Calculated properties

Q: What does PBE+D3(BJ) give for AsFNNa in R3m, #160?
A: The lattice constant a is 3.125 Å, the c-axis lattice parameter is 18.28 Å, the density is 4.219 g cm⁻³ and the mean nearest-neighbor separation is 2.109 Å.

Q: What does DFT-PBEsol give for ZrHfSiO6 in P2 (+3% uniaxial strain along [010])?
A: The lattice constant a is 5.633 Å, the cell length b is 6.577 Å, the c-axis lattice parameter is 5.662 Å, the density is 3.503 g cm⁻³, the mean nearest-neighbor separation is 1.769 Å and the d<sub>min</sub>(Si–first shell) is 1.632 Å.

Q: What does PBE+D3(BJ) give for SbSe<sub>4</sub>V in P-6m2, #187 (biaxially strained by +1% in the (0001) plane)?
A: The lattice constant a is 3.503 Å, the c-axis lattice parameter is 12.74 Å, the density is 5.993 g cm⁻³, the mean nearest-neighbor separation is 2.661 Å, the d<sub>min</sub>(Se–first shell) is 2.542 Å and the first-shell Se bond distance (max.) is 2.780 Å.

In experiments on unstrained ZnS (wurtzite 2H, P63mc), the density is 4.09 g/cm³ (X-ray density). In experiments on unstrained ZnS (α, P63mc), a = 3.81, c = 6.26 Å (300 K).
Task: estimate the DFT-PBE result for wurtzite ZnS in P63mc (+1.5% uniaxial strain along [1-100]).
Answer: lattice constant a 3.884 Å, c-axis lattice parameter 6.290 Å, density 3.978 g cm⁻³, mean nearest-neighbor separation 2.361 Å, d<sub>min</sub>(Zn–first shell) 2.361 Å and first-shell Zn bond distance (max.) 2.370 Å

Task: estimate the DFT-r2SCAN result for ordered W<sub>0.4</sub>Mo<sub>0.6</sub> in Fmmm, #69.
Answer: lattice constant a 3.157 Å, cell length b 4.466 Å, c-axis lattice parameter 22.35 Å, density 13.81 g cm⁻³ and mean nearest-neighbor separation 2.732 Å

Task: estimate the DFT-PBEsol result for Al<sub>3</sub>Ga<sub>2</sub>InN<sub>6</sub> in Cm, #8.
Answer: lattice constant a 5.549 Å, cell length b 9.599 Å, c-axis lattice parameter 5.171 Å, density 5.055 g cm⁻³, mean nearest-neighbor separation 1.920 Å and lattice angle β of the conventional cell 90.05 degrees

Q: What does DFT-PBE give for TaNb6N7 in P-6m2 (-1.2% biaxial strain in the (0001) plane)?
A: The lattice constant a is 2.923 Å, the c-axis lattice parameter is 20.29 Å, the density is 9.251 g cm⁻³, the mean nearest-neighbor separation is 2.223 Å, the d<sub>min</sub>(Nb–first shell) is 2.223 Å and the first-shell Nb bond distance (max.) is 2.232 Å.

Task: estimate the DFT-PBEsol result for Au<sub>2</sub>GeS<sub>4</sub>Zn in I-42m, #121 (under 1.5 GPa).
Answer: lattice constant a 5.331 Å, density 6.677 g cm⁻³, mean nearest-neighbor separation 2.320 Å, d<sub>min</sub>(S–first shell) 2.263 Å, first-shell S bond distance (max.) 2.456 Å and volume strain ε<sub>V</sub> -1.839 %